Simulation summary

[r2SCAN + spin-orbit coupling] langasite-type Sr₃Al₃NbSi₂O₁₄, hole transport: highest power factor over relaxation time (300 K) = 15 ×10¹⁰ W/(m K² s), highest power factor over relaxation time (600 K) = 14 ×10¹⁰ W/(m K² s), highest power factor over relaxation time (900 K) = 14 ×10¹⁰ W/(m K² s)
[r2SCAN+U and HSE06] GeVMoO6 [Pc] (remark: signs depend on the cell's orientation): piezoelectric strain coefficient (d11) = -2.0 pC/N, piezoelectric strain coefficient (d12) = -1.7 pC/N, piezoelectric strain coefficient (d13) = 1.1 pC/N, piezoelectric strain coefficient (d15) = 2.0 pC/N, piezoelectric strain coefficient (d24) = 2.6 pC/N, piezoelectric strain coefficient (d26) = -5.6 pC/N